Calculated properties

Within LAK, A15 SnV$_{3}$ is found to have a calculated band gap of 0.0 eV. Experimentally, SnV3 (Pm-3n) has a band gap of 0 eV (A15, a metal, no gap).
Within DFT-PBEsol, Al$_{2}$MgS$_{2}$Se$_{2}$ [#5] (with the lattice vectors of MgGa$_{2}$S$_{2}$Se$_{2}$) is found to have a calculated band gap of 2.8 eV.
Within r²SCAN+SOC, Ti$_{4}$TaHf$_{3}$Si$_{8}$ [#6] is found to have a calculated band gap of 0.0 eV.
Nb$_{2}$CaO$_{6}$ [#146] was studied in HSE06@PBE, where its calculated band gap equals 5.1 eV.
Within GFN1-xTB (tight binding), Mo$_{2}$WTaS$_{8}$ [#44] ((010) in-plane biaxial strain of +2.4%) is found to have a calculated band gap of 0.0 eV.
ScGaN$_{2}$ [#115] was studied in GW (G0W0 from PBEsol), where its calculated band gap equals 3.0 eV.
Ni$_{2}$FeO$_{4}$ [#227] ((001) in-plane biaxial strain of +1.6%) was studied in DFT-PBE (remark: doubtful), where its calculated band gap equals 0.0 eV.
Mo$_{3}$TaC$_{4}$ [#65] was studied in TPSS, where its calculated band gap equals 0.0 eV.
FeSeS [#31] ((100) in-plane biaxial strain of +2.4%) was studied in DFT-HSE06, where its calculated band gap equals 1.5 eV.
Within PW91, a 2D form of PbTaSe$_{2}$S$_{2}$ is found to have a calculated band gap of 0.0 eV.
AgNi [#123] (with the lattice vectors of NiCu) was studied in DFT (LDA), where its calculated band gap equals 0.0 eV.
Sn$_{2}$VS$_{6}$ [#164] (at 2 gigapascals) was studied in HSEsol, where its calculated band gap equals 0.0 eV.